When trimethoxy(propyl)silane adsorbed on clean TiN (100) facet (supercell area of 1.16 nm²) is calculated with r²SCAN+rVV10 (remark: crowded by its periodic images), the adsorption-induced dipole moment per cell, positive if its positive end points away from the surface is 0.28 e Å, the adsorption-induced work function change is -0.46 eV, the zero-point energy correction to the adsorption energy is 0.07 eV and the harmonic adsorption entropy at 250 °C and 1 bar is -277 J/(mol K).
When an Al-on-Zr antisite (Al$_{Zr}$) in cubic AlZr$_3$ (Pm$\bar{3}$m) is calculated with PBEsol + defect scattering theory (remark: not checked against measurements), the specific residual resistivity (dilute limit) is 31.5 μΩ cm per at.%.
We ran BEEF-vdW on rescaled rev-vdW-DF2 geometries on Sn in place of one Rh atom 3.7 Å below the Rh(100) surface (remark: the same calculation in rev-vdW-DF2 missed its lab check on pure metals) and found that its ΔE$_{sub}$ for host + α-Sn(s) → Sn-substituted host + Rh(s) is -0.57 eV.
When tetragonal Cd$_4$Pt$_2$Sr (P4$_2$/mnm) (r2SCAN-relaxed structure) is calculated with r²SCAN+SOC + Boltzmann transport with a constant mean free path (remark: the same calculation in r2SCAN missed its lab check; a component's sign depends on the scattering that is assumed), the low-field ordinary Hall constant at 295 K for a field applied along the a direction (positive if hole-like) is 0.427 ×10⁻¹⁰ m³/C, the weak-field ordinary Hall constant at 295 K for a c-axis field (positive if hole-like) is -1.00 ×10⁻¹⁰ m³/C and the orientation-averaged normal Hall coefficient at 295 K (low field, negative for n-type conduction) is -0.050 ×10⁻¹⁰ m³/C.
We ran ωB97M-V//ωB97X-D3(BJ) on the electron-attachment-induced fragmentation of vapor-phase AsClBr$_2$ into AsClBr⁻ and neutral Br (remark: not checked against measurements; a ground state's spin is unsure) and found that its thermodynamic threshold energy at 0 K is 0.62 eV.
When N(CH$_3$)$_2$ overlayer on Al$_3$Sc(111) with both Al and Sc exposed (A = 1.16 nm²) is calculated with r²SCAN+rVV10//rev-vdW-DF2 (remark: not checked against measurements), the coverage-dependent average formation energy per adsorbate, θ = 0.9 nm⁻², relative to CH$_4$, NH$_3$ and H$_2$ in the gas phase is 1.32 eV, the coverage-dependent average formation energy per adsorbate, θ = 1.7 nm⁻², relative to CH$_4$, NH$_3$ and H$_2$ in the gas phase is 1.30 eV, the coverage-dependent average formation energy per adsorbate, θ = 2.6 nm⁻², relative to CH$_4$, NH$_3$ and H$_2$ in the gas phase is 1.32 eV, the coverage-dependent average formation energy per adsorbate, θ = 3.4 nm⁻², relative to CH$_4$, NH$_3$ and H$_2$ in the gas phase is 1.32 eV, the coverage-dependent average formation energy per adsorbate, θ = 4.3 nm⁻², relative to CH$_4$, NH$_3$ and H$_2$ in the gas phase is 1.47 eV and the coverage-dependent average formation energy per adsorbate, θ = 5.2 nm⁻², relative to CH$_4$, NH$_3$ and H$_2$ in the gas phase is 1.55 eV.
We ran LAK ΔSCF on r²SCAN geometries on an In atom (with a share of the trapped electrons; neighbours O at 2.11, 2.15 and 2.18 Å; nearest metal Zn at 2.60 Å; 2.73 Å from the defect) at interstitial H (charge -1; as a hydroxyl; nearest metals Ga at 2.5 Å, Zn at 2.5 Å, In at 2.7 Å, Zn at 3.0 Å and In at 3.1 Å) in a-InGaZnO$_4$ (low density, 5.24 g/cc) (remark: not checked against measurements; a learned potential made the glass; it may ionize in a larger cell; metals trap two of the electrons, and in HSE06 such forms are almost never as stable as charge +1; includes a lasting rearrangement of the glass; without the cell's charged background, about 0.2 eV higher per unit of positive charge) and found that its In 3d binding energy relative to the average for indium in the defect-free film is -0.68 eV.
We ran a collision-limit estimate on r²SCAN-D4//PBE0-D3(BJ) on the gas-phase reaction Si(OMe)3(OtBu) → Si(OMe)2(OtBu) + OMe (remark: not checked against measurements) and found that its upper bound on log10(k∞/s⁻¹) at 200 °C is -33.5, its upper bound on log10(k∞/s⁻¹) at 300 °C is -24.2 and its upper bound on log10(k∞/s⁻¹) at 400 °C is -17.7.
When Hf$_{0.5}$Zr$_{0.5}$O$_2$ (polar orthorhombic, No. 29) doped with Nb on 12.5% of cation sites and N on 6.25% of anion sites (zero external stress, one Hf$_{14}$Zr$_{14}$Nb$_4$O$_{60}$N$_4$ SQS supercell, one domain, index 1 for the long axis and 3 for the polar axis, pointing along P relative to fluorite) is calculated with HSE06 (remark: not checked against measurements), the elastic constant C$_{44}$ is 93 GPa, the elastic constant C$_{55}$ is 85 GPa and the elastic constant C$_{66}$ is 124 GPa.
When the reaction cyclo[CH(Si)CHCHCHCH]* → (Cp)* + Si* on Si-terminated Mo3Si(110) is calculated with r²SCAN+rVV10//rev-vdW-DF2 (remark: the same calculation in rev-vdW-DF2 missed its lab check), the forward activation barrier from the adsorbed reactant is 0.25 eV.
When a two-atom system of uncharged Be and Hg in free space (lowest state found, E(AB) − E(A) − E(B)) is calculated with scalar-relativistic ωB97M-V (remark: not checked against measurements), the potential energy of interaction with the atoms 1.6 Å apart is 4.757 eV, the potential energy of interaction with the atoms 1.8 Å apart is 2.239 eV, the potential energy of interaction with the atoms 2 Å apart is 1.022 eV, the potential energy of interaction with the atoms 2.2 Å apart is 0.443 eV, the potential energy of interaction with the atoms 2.4 Å apart is 0.172 eV and the potential energy of interaction with the atoms 2.6 Å apart is 0.048 eV.
We ran r²SCAN with HSE06 band edges on Al on Mg's site in rutile MgF2 (P42/mnm) (in the growth that favours it most, with chemical potentials relative to the elements of 0 eV for Al and -1.19 eV for Mg) (remark: not checked against measurements) and found that its E$_{form}$ at the VBM (q = +1) is -6.29 eV, its E$_{form}$ at the VBM (q = -1) is 12.22 eV and its formation energy ΔE$_f$ with the Fermi level at the center of the bandgap is -1.55 eV.